Calculated properties

Q: What does DFT-r2SCAN give for PtPd5GeSi2 (Amm2)?
A: The unit cell dimension a is 3.608 Å, the lattice constant b is 11.05 Å, the unit-cell parameter c is 6.610 Å, the density ρ is 10.79 g/cm^3, the average nearest-neighbor distance is 2.455 Å and the minimum interatomic distance is 2.363 Å.

Q: What does DFT-r2SCAN give for a cobalt-on-copper substitution (CoCu) (site 1 of 2) in Cu3AsS4 (I-42m) (1 in every 15 substituted)?
A: The unit cell dimension a is 5.282 Å, the unit-cell parameter c is 10.40 Å, the ⟨d⟩ from the doped site to its 4 NNs is 2.124 Å and the relative change in mean atomic volume is 0.126 %.

Q: What does DFT-r2SCAN give for InMgCa (I4/mmm)?
A: The unit cell dimension a is 4.631 Å and the unit-cell parameter c is 15.84 Å.

Q: What does DFT-r2SCAN give for an antimony-on-tungsten substitution (SbW) (next to 1 C and 5 N) in W3NbCN3 (Cm) (1 in every 9 substituted)?
A: The unit cell dimension a is 5.776 Å, the lattice constant b is 5.852 Å, the unit-cell parameter c is 5.853 Å, the ⟨d⟩ from the doped site to its 6 NNs is 2.401 Å and the relative change in mean atomic volume is 3.550 %.